Computed values

Q: What does PBE0-D3(BJ)//ωB97X-D3(BJ) give for the gas-phase dissociative electron attachment e⁻ + GaMe2(SiMe3) → GaMe(SiMe3) + CH3⁻ (remark: not checked against measurements)?
A: The thermochemical reaction threshold ΔE(0 K) is 3.08 eV.

Q: What does ωB97M-V//ωB97X-D3(BJ) give for the gas-phase ion-pair formation e⁻ + Zn(acac)2 → Zn(acac)⁺ + acac⁻ + e⁻ (acac: acetylacetonato) (remark: not checked against measurements)?
A: The thermochemical reaction threshold ΔE(0 K) is 8.34 eV.

Q: What does ωB97M-V//ωB97X-D3(BJ) give for the process RuBr(CO)₃(g) + e⁻ → Ru(CO)₃(g) + Br⁺(g) + 2e⁻ (remark: not checked against measurements)?
A: The thermochemical reaction threshold ΔE(0 K) is 14.82 eV.

Q: What does PBE0-D3(BJ)//ωB97X-D3(BJ) give for the gas-phase dissociative ionization e⁻ + CoBr(CO)2 → CoBr(CO)⁺ + CO + 2 e⁻ (remark: not checked against measurements)?
A: The thermochemical reaction threshold ΔE(0 K) is 9.76 eV.

Q: What does PBE0-D3(BJ)//ωB97X-D3(BJ) give for the gas-phase DEA reaction IrH(PF₃)₃ + e⁻ → Ir(PF₃)₃⁻ + H (remark: not checked against measurements)?
A: The thermochemical reaction threshold ΔE(0 K) is 0.17 eV.

Q: What does ωB97M-V//ωB97X-D3(BJ) give for dissociative electron attachment to gas-phase As(SH)₂ producing As(SH)⁻ and SH (remark: not checked against measurements)?
A: The thermochemical reaction threshold ΔE(0 K) is 1.22 eV.

Q: What does CCSD(T)//ωB97X-D3(BJ) give for the gas-phase dissociative ionization e⁻ + Sn(OMe)2 → Sn(OMe) + OCH3⁺ (rearranged) + 2 e⁻ (remark: not checked against measurements)?
A: The thermochemical reaction threshold ΔE(0 K) is 10.76 eV.

Q: What does PBE0-D3(BJ)//ωB97X-D3(BJ) give for TiI⁺ formation from gas-phase TiClI (e⁻ + TiClI → TiI⁺ + Cl + 2e⁻) (remark: not checked against measurements)?
A: The thermochemical reaction threshold ΔE(0 K) is 11.79 eV.

Task: estimate the ωB97M-V//ωB97X-D3(BJ) result for the gas-phase dissociative ionization e⁻ + Ga(O2CH)2 → Ga(O2CH)⁺ + O2CH + 2 e⁻ (remark: not checked against measurements).
Answer: thermochemical reaction threshold ΔE(0 K) 11.67 eV

Q: What does r2SCAN-D4//ωB97X-D3(BJ) give for the gas-phase dissociative ionization e⁻ + FeI2 → FeI⁺ + I + 2 e⁻ (remark: not checked against measurements; includes a large, rough spin-orbit shift)?
A: The thermochemical reaction threshold ΔE(0 K) is 11.02 eV.

Q: What does ωB97M-V//ωB97X-D3(BJ) give for the process ReO₃Cl(g) + e⁻ → ReO₂Cl(g) + O⁺(g) + 2e⁻ (remark: not checked against measurements)?
A: The thermochemical reaction threshold ΔE(0 K) is 19.46 eV.

Q: What does CCSD(T)//ωB97X-D3(BJ) give for the gas-phase DEA reaction e⁻ + MnI → Mn + I⁻ (remark: not checked against measurements)?
A: The thermochemical reaction threshold ΔE(0 K) is -0.79 eV.